Calculated properties

Within TM, Nb2W4Mo3 (space group P-3m1) is found to have a density of states within about 0.2 eV of the Fermi level of 0.460 states/eV per atom.